Computed values

Calculations on a (100)-oriented surface of CoPtSi$_{2}$ (Pmn2$_{1}$) (film thickness 6.8 Å) with GGA-PBEsol yield a mean NN distance of 2.258 Å, a film thickness (nucleus to nucleus) of 5.040 Å and a shortest interatomic distance of 2.186 Å.
Calculations on a (11-20)-oriented surface of ordered Sc$_{0.5}$Al$_{0.5}$N (P3m1) (film thickness 8.3 Å) with GGA-PBEsol yield a mean NN distance of 1.902 Å, a film thickness (nucleus to nucleus) of 6.898 Å and a shortest interatomic distance of 1.811 Å.
With GGA-PBEsol, we obtain for a (11-20)-oriented surface of RbGdSe$_{2}$ (R-3m) (film thickness 4.2 Å) a mean NN distance of 2.900 Å, a film thickness (nucleus to nucleus) of 2.570 Å and a shortest interatomic distance of 2.721 Å.
Calculations on a (010)-oriented surface of BaAg$_{2}$TiS$_{4}$ (I222) (film thickness 10.5 Å) with r²SCAN yield a mean NN distance of 2.434 Å, a film thickness (nucleus to nucleus) of 10.14 Å and a shortest interatomic distance of 2.262 Å.
With GGA-PBE, we obtain for a (100)-oriented surface of BiCuSeO (P4/nmm) (film thickness 7.9 Å) a mean NN distance of 2.290 Å, a film thickness (nucleus to nucleus) of 6.088 Å and a shortest interatomic distance of 2.138 Å.
With GGA-PBEsol, we obtain for a (11-20)-oriented surface of ordered AlP$_{0.5}$As$_{0.5}$ (R3m) (film thickness 3.9 Å) a mean NN distance of 2.328 Å, a film thickness (nucleus to nucleus) of 2.560 Å and a shortest interatomic distance of 2.293 Å.
With GGA-PBEsol, we obtain for a (010)-oriented surface of Pd$_{4}$Co$_{2}$Si$_{3}$ (Amm2) (film thickness 15.5 Å) a mean NN distance of 2.333 Å, a film thickness (nucleus to nucleus) of 14.30 Å and a shortest interatomic distance of 2.253 Å.
With GGA-PBEsol, we obtain for a (11-20)-oriented surface of ordered Hg$_{0.5}$Zn$_{0.5}$Te (R3m) (film thickness 8.9 Å) a mean NN distance of 2.640 Å, a film thickness (nucleus to nucleus) of 7.499 Å and a shortest interatomic distance of 2.582 Å.
With GGA-PBEsol, we obtain for a (100) film of CoNiCu (about 12 Å thick ({0001} on the underlying hexagonal axes), with Rh for the outermost Co) a mean NN distance of 2.426 Å, a z$_{max}$ − z$_{min}$ of the atomic positions of 10.41 Å and a nearest-neighbour separation between a substitutional atom and the host film of 2.477 Å.
With GGA-PBEsol, we obtain for a (11-20)-oriented surface of NiFe (R-3m) (film thickness 6.2 Å) a mean NN distance of 2.401 Å, a film thickness (nucleus to nucleus) of 4.896 Å and a shortest interatomic distance of 2.356 Å.
Calculations on a (001)-oriented surface of face-centered cubic lanthanum metal (film thickness 5.1 Å) with r²SCAN yield a mean NN distance of 3.630 Å, a film thickness (nucleus to nucleus) of 2.490 Å and a shortest interatomic distance of 3.630 Å.
With GGA-PBE, we obtain for a (100)-oriented surface of ordered Hf$_{0.5}$Zr$_{0.5}$O$_{2}$ (Cmmm) (film thickness 3.5 Å) a mean NN distance of 2.059 Å, a film thickness (nucleus to nucleus) of 2.565 Å and a shortest interatomic distance of 2.049 Å.